{"formula": "H at an interstitial site in amorphous In-Hf-Zn oxide (In:Hf:Zn = 3:1:2 at. ratio)", "case": "charge: -1, H–Zn bond: 1.64 Å, H–In bond: 1.94 Å, nearest O to H: 2.74 Å", "xc": "r²SCAN", "remark": "a learned potential made the glass; this method's wavenumbers just missed their lab check", "highest harmonic vibrational frequency of H [1/cm]": 1633, "net Bader charge of H [e]": -0.47}
{"formula": "Ti substituting for Ru at the coincidence interface of RuAl(110) with Ta-terminated WC-type TaN(0001)", "case": "1.51 nm² of interface per solute atom, surface cell ratio 6:10, relative rotation 24.7°, residual TaN strain 1.6% / -0.5%", "xc": "GGA-PBEsol", "remark": "the same calculation in r2SCAN missed its lab check; an idealized interface, with no sites tried inside the TaN; the conductor would break within itself first", "solute-induced change in the work of separation per solute atom in the Rice-Wang model, solute on the RuAl side after fracture (negative = embrittling) [eV]": -0.97}
{"formula": "amorphous InGaZnO_x (In/Ga/Zn molar ratio 1/4/1)", "case": "O atom (neighbours Ga at 1.84 Å (which has 4 O), Ga at 1.87 Å (4 O), Zn at 2.00 Å (4 O), In at 2.34 Å (5 O)), quenched structure 5, no defects, broadening of 1 eV, energy axis shifted so the ZnO peak matches experiment", "xc": "r2SCAN with half a core hole", "remark": "not checked against measurements; a learned potential made the glass", "peak absorption cross section at the oxygen K edge (1st peak out of 2) [Mb]": 1.09, "O K-edge XAS peak cross-section (peak 2 of 2) [Mb]": 1.03}
{"formula": "wurtzite AlN", "sg": "P63mc", "case": "Au on Al's site, charge +1, spin 3/2, about C3v symmetry, nucleus: N with 4 Al at 1.89 to 1.93 Å, 3.07 Å from the atom with the most spin", "xc": "DD-PBE0 on HSE06 geometries", "¹⁴N Fermi contact hyperfine constant [MHz]": 1.25, "axial part b of the ¹⁴N hyperfine interaction (A∥ = a_iso + 2b) [MHz]": 0.46, "¹⁴N nuclear quadrupole coupling constant [MHz]": 0.18, "net spin within the atom's Voronoi cell [electrons]": 0.034}